First-principles data

AlN, Mg substituting for Al next to a N vacancy defect, charge state +1, total spin 1/2, point group approx. Cs by r2SCAN on HSE06 geometries => combined contribution of all aluminum atoms to the net spin magnetisation 0.56 electrons, combined contribution of all magnesium atoms to the net spin magnetisation 0.14 electrons, combined contribution of all nitrogen atoms to the net spin magnetisation 0.29 electrons
α-Al2O3, Hf substituting for Al next to the H interstitial, charge state +1, total spin 1/2, approximate point group C1 by DD-PBE0 on HSE06 geometries (remark: this charge is never the stable one) => combined contribution of all aluminum atoms to the net spin magnetisation 0.00 electrons, combined contribution of all hydrogen atoms to the net spin magnetisation 0.59 electrons, combined contribution of all hafnium atoms to the net spin magnetisation 0.07 electrons, combined contribution of all oxygen atoms to the net spin magnetisation 0.33 electrons